Calculations on INT2 for Si–Ge bond cleavage in Si(GeH3)2(OH)-GeH3 (SiGe cluster model) by aqueous OH⁻ (3 further explicit waters, etchant at 1 mol/L, associative path; at this point: with the bond broken and a new group on the center) with ωB97M-V/SMD//B3LYP-D4 yield a charge of the central Si in Knizia's intrinsic atomic orbital scheme of 1.12 e and an IAO charge on the leaving Ge of -0.37 e.

With rev-vdW-DF2//r2SCAN+rVV10, we obtain for the reaction HfCl4 → HfCl3* + Cl* at a full inhibitor layer of tris(dimethylamino)(methyl)silane (bound by SiMe(NMe2)3 → SiC5H15N2* + C2H6N*; 1.3 per nm²), less one molecule per cell, on clean (110) facet of W (in-plane cell area 1.48 nm²) (remark: not checked against measurements) an apparent barrier (transition state vs. separated reactants) of -2.53 eV, an activation energy from the adsorbed state of 0.34 eV, an ETS(inhibited) − ETS(uninhibited), each at its best site of 0.09 eV and a reaction energy from the separated reactants to the adsorbed products of -2.59 eV.

With ωB97M-V//ωB97X-D3(BJ), we obtain for gaseous Ti(NH2)(NMe2) (name: amido(dimethylamido)titanium) (remark: not checked against measurements; a structure keeps a stray imaginary mode; spin-contaminated) a vertical first electron affinity of 0.27 eV.

With r2SCAN on r2SCAN+rVV10 geometries, we obtain for reacted N2O (split into N2 (on Ti) and O (on Si and Ti)) on bare C54-TiSi2(001) (coverage 0.64 per nm²) (remark: the thin slab distorts; the surface is metastable, as it has a lower form; other products may be lower) an adsorbate-modified work function of 4.04 eV.